formula	space group	case	theory	calculated bandgap [eV]
CaPt6B2	P6/mmm	at 1.5 GPa	HSE06	0.00